First-principles data

1. TiNb2C3 (C2/m), spin-orbit: if heavy: anisotropic Eliashberg theory in r2SCAN anisotropic Eliashberg Tc with the r2SCAN functional (incl. SOC correction, if any) 8.2 K
2. TiV2C3 (C2/m), spin-orbit: if heavy: anisotropic Eliashberg theory in r2SCAN anisotropic Eliashberg Tc with the r2SCAN functional (incl. SOC correction, if any) 10.1 K
3. NaNb2CO2 (P63/mmc, No. 194), spin-orbit: if heavy: anisotropic Eliashberg theory in r2SCAN anisotropic Eliashberg Tc with the r2SCAN functional (incl. SOC correction, if any) 7.2 K
4. Cu7Ag (Pmmm): anisotropic Eliashberg theory in r2SCAN anisotropic Eliashberg Tc with the r2SCAN functional (incl. SOC correction, if any) 0.0 K
5. TiNbRu2 (Fm-3m, No. 225), spin-orbit: if heavy: anisotropic Eliashberg theory in r2SCAN anisotropic Eliashberg Tc with the r2SCAN functional (incl. SOC correction, if any) 15.5 K
6. Sc4O3N (Pm-3m, No. 221), spin-orbit: if heavy: anisotropic Eliashberg theory in r2SCAN anisotropic Eliashberg Tc with the r2SCAN functional (incl. SOC correction, if any) 4.9 K
7. TcRu5B12 (P-62m), spin-orbit: if heavy: anisotropic Eliashberg theory in r2SCAN anisotropic Eliashberg Tc with the r2SCAN functional (incl. SOC correction, if any) 0.1 K
8. MgCoB4 (Cmmm, No. 65), spin-orbit: if heavy: anisotropic Eliashberg theory in r2SCAN anisotropic Eliashberg Tc with the r2SCAN functional (incl. SOC correction, if any) 0.0 K